DFT results

We ran GLLB-SC on Mg₂SnTe₄ in I4̄2m, no. 121 and found that its computed band gap is 1.97 eV.
We ran LDA on HgSe in P3₂21, no. 154 (+2.4% uniaxial strain along [1-100]) and found that its computed band gap is 1.21 eV. Experimentally, unstrained HgSe (F-43m) has a band gap of 0.0 eV (zero-gap material).
We ran HISS on CO₂ in P4₂/mnm, no. 136 (at 4 GPa) and found that its computed band gap is 9.56 eV.
We ran LDA on Cu₃AsSe₄ in P4̄3m, no. 215 (-3% uniaxial strain along [001]) and found that its computed band gap is 0.00 eV. As measured, unstrained Cu3AsSe4 (I-42m) has a band gap of 0.88 eV (298 K).
We ran AM05 on CrGa in Pm3̄m, no. 221 (-0.8% uniaxial strain along [111]) and found that its computed band gap is 0.00 eV.
We ran DD-RSH-CAM on BaSrCrNbO₆ in F4̄3m, no. 216 (spins ferromagnetic) and found that its computed band gap is 4.74 eV.
We ran r²SCAN on marcasite-type CoN₂ and found that its computed band gap is 0.00 eV.
We ran TPSSh on C₁₀H₁₀O₄Te₂ in P1̄, no. 2 and found that its computed band gap is 3.30 eV.
When β-Nb₂C in P3̄1m, no. 162 (at 3 GPa) is calculated with PBEsol, the computed band gap is 0.00 eV. Experimentally, NbC0.5 (alloy, orthorhombic) at ambient pressure has a band gap of 0 eV (a metal, no gap).
When AlBN₂ in P6̄m2, no. 187 is calculated with r2SCAN+rVV10, the computed band gap is 2.92 eV.
When SrMgPF in P4/nmm is calculated with HSE06, the computed band gap is 2.49 eV.
We ran optB86b-vdW on CaRhF₆ in R3̄, no. 148 and found that its computed band gap is 0.00 eV.